Simulation summary

crystal; space group; theory; lowest optical phonon at the zone centre (negative if imaginary) [cm⁻¹]
Ru₃PtAl₄; Pmmm; DFT-PBEsol; 101.8
LaAuGa₂Al₄; P4/mmm; DFT-HSE06; 65.73
RhIrCu4; P4/mmm; PET-OMAD-S (machine-learned potential); 74.52
Mg₂ZnCdHf₂O₈; Imm2; PBE0; 80.29